| crystal | space group | system | method | result |
|---|---|---|---|---|
| SrBe3O4 | P-62c | - | derived from r2SCAN, and from the RPA on the lowest face (on RPBE's orbitals, with r2SCAN's relaxation) | Griffith fracture toughness (RPA) 0.65 MPa √m |
| Nb | P6/mmm | - | DFT (r2SCAN) | net magnetization 0.00 μB/atom |
| Al4Ca7Ge6 | Cmmm | - | DFT (r2SCAN) | enthalpy of formation -0.61 eV atom⁻¹ |
| Y2Li2Ge3 | Cmcm | - | DFT (r2SCAN) | density 5.08 g/cm³; energy relative to competing phases -1 meV/atom; energy of cohesion 4.05 eV atom⁻¹; density of states at the Fermi level 0.20 per eV per atom |
| ZrHfSr2O6 | P2_1/c | - | DFT (r2SCAN) | mean atomic volume 13.8 Å³ per atom |
| TlLa2AlTa2O10 | C2/c | - | DFT (r2SCAN) | net magnetization 0.00 μB/atom |
| CdBaSiSe4 | I222 | (0 1 0)-oriented surface | r2SCAN+rVV10 | semi-local DFT electron affinity (EA) 3.57 eV; semilocal IP 5.88 eV |
| Ti4Sr3NaO12 | Im-3m | - | DFT (r2SCAN) | modulus of rigidity 113 GPa; tensile modulus 281 GPa |
| TiAl2Si | I4/mmm | (112) surface, slab: large | BEEF-vdW, on RPBE's structures | adsorption energy ΔE_H calculated with the BEEF-vdW functional -0.09 eV; adsorption energy ΔE_N calculated with the BEEF-vdW functional -0.96 eV; BEEF-vdW adsorption energy of H relative to that of N 0.87 eV |
| KNa3Pt4As4S8 | P1 | - | DFT (r2SCAN) | splitting between the top two valence bands at the VBM 0.05 eV |
| B6AsP5 | C2 | (1 0 -2)-oriented surface | DFT (r2SCAN) | ionization energy 5.68 eV |
| Cu2SiO3 | P-42m | - | hybrid DFT (HSE06) | calculated smallest direct gap 3.32 eV; density 2.12 g/cm³; energy relative to competing phases 64 meV/atom |
| BiSrSbO6 | P312 | - | r2SCAN+rVV10 | enthalpy of formation -1.84 eV atom⁻¹ |
| Cs2Ba4CuZn4Ge4Si25 | P1 | (011) surface | DFT (r2SCAN) | surface formation energy 0.84 J m⁻² |
| IrZr24O47 | P1 | - | DFT (r2SCAN) | density 6.07 g/cm³; energy relative to competing phases 71 meV/atom; energy of cohesion 7.46 eV atom⁻¹ |
| LaCu3S3 | Pnma | (011) surface | r2SCAN+rVV10 | ionization energy 4.81 eV |
| GaAuZr | P-6m2 | - | DFT (r2SCAN) | lowest antisite pair formation energy 0.67 eV |
| W2Cs2O7 | P-1 | - | hybrid DFT (HSE06) | calculated energy band gap 6.07 eV |
| SnSeO4F2 | P4/n | (0 0 1)-oriented surface | r2SCAN+rVV10 | semilocal IP 10.48 eV; semi-local DFT electron affinity (EA) 6.32 eV |
| In2Cu2Tl3Li3S10 | C2 | - | DFT (r2SCAN) | enthalpy of formation -0.73 eV atom⁻¹ |
| SnZr3O8 | P-43m | - | DFT (r2SCAN) | enthalpy of formation -3.23 eV atom⁻¹ |
| HfLa2CaO6 | P2_1/c | - | hybrid DFT (HSE06) | calculated smallest direct gap 6.43 eV |
| Al7Ga9O24 | P1 | - | DFT (r2SCAN) | net magnetization 0.00 μB/atom |
| Cu16PbSi7O24 | Pm | - | B3LYP | mean atomic volume 13.8 Å³ per atom |